Calculated properties

| Formula | Space group | Method | Result |
|---|---|---|---|
| orthorhombic O4 Ti2 V1 | Fdd2, no. 43 | r2SCAN+U | Λ$_{50}$ (r2SCAN+U phonon BTE, 300 K) 40.4 nm; four-phonon contribution to the total scattering rate of heat-carrying phonons at 300 K (BTE, r2SCAN+U) 3.0 % |
| Mn2TiO4 | P4322 | r2SCAN+U | Λ$_{50}$ (r2SCAN+U phonon BTE, 300 K) 92.6 nm; four-phonon contribution to the total scattering of heat-carrying phonons at 300 K (r2SCAN+U) 6.06 % |
| orthorhombic La1 Mo1 O3 | Pnma, no. 62 | r2SCAN+U | Λ$_{50}$ (r2SCAN+U phonon BTE, 300 K) 37.8 nm; four-phonon contribution to the total scattering rate of heat-carrying phonons at 300 K (BTE, r2SCAN+U) 8.3 % |
| triclinic Bi3 La1 Ni4 O12 | P1, no. 1 | r2SCAN+U | Λ$_{50}$ (r2SCAN+U phonon BTE, 300 K) 18.1 nm; four-phonon contribution to the total scattering rate of heat-carrying phonons at 300 K (BTE, r2SCAN+U) 15.8 % |
| Ca2CoTaO6 | P21/m | r2SCAN+U | Λ$_{50}$ (r2SCAN+U phonon BTE, 300 K) 24.6 nm; four-phonon contribution to the total scattering rate of heat-carrying phonons at 300 K (BTE, r2SCAN+U) 6.6 % |
| monoclinic Cu1 O5 Ti2 | C2/c, no. 15 | r2SCAN+U | Λ$_{50}$ (r2SCAN+U phonon BTE, 300 K) 17.8 nm; four-phonon contribution to the total scattering rate of heat-carrying phonons at 300 K (BTE, r2SCAN+U) 7.6 % |
| tetragonal Hf1 Mn1 O6 Sr2 | I4/m, no. 87 | r2SCAN+U | Λ$_{50}$ (r2SCAN+U phonon BTE, 300 K) 3.0 nm; four-phonon contribution to the total scattering rate of heat-carrying phonons at 300 K (BTE, r2SCAN+U) 15.1 % |
| Li4Co3Ti3Nb2O16 | Cm | r2SCAN+U | Λ$_{50}$ (r2SCAN+U phonon BTE, 300 K) 28.5 nm; four-phonon contribution to the total scattering rate of heat-carrying phonons at 300 K (BTE, r2SCAN+U) 13.0 %; κ$_L$/κ$_L$,bulk for 50 nm grains at 300 K (r2SCAN+U) 68.9 % |
| monoclinic Fe2 O7 P2 | P2$_1$/c, no. 14 | r2SCAN+U | Λ$_{50}$ (r2SCAN+U phonon BTE, 300 K) 23.2 nm; four-phonon contribution to the total scattering rate of heat-carrying phonons at 300 K (BTE, r2SCAN+U) 14.9 % |
| monoclinic Mn2 O8 Sn3 | C2/m, no. 12 | r2SCAN+U | Λ$_{50}$ (r2SCAN+U phonon BTE, 300 K) 84.5 nm; four-phonon contribution to the total scattering rate of heat-carrying phonons at 300 K (BTE, r2SCAN+U) 5.1 % |
| BaFe(PO4)F2 | P21/c | r2SCAN+U | Λ$_{50}$ (r2SCAN+U phonon BTE, 300 K) 13.1 nm; four-phonon contribution to the total scattering rate of heat-carrying phonons at 300 K (BTE, r2SCAN+U) 11.2 % |
| orthorhombic Ba1 Co1 F1 O4 P1 | P2$_1$2$_1$2$_1$, no. 19 | r2SCAN+U | Λ$_{50}$ (r2SCAN+U phonon BTE, 300 K) 27.3 nm; four-phonon contribution to the total scattering rate of heat-carrying phonons at 300 K (BTE, r2SCAN+U) 10.1 % |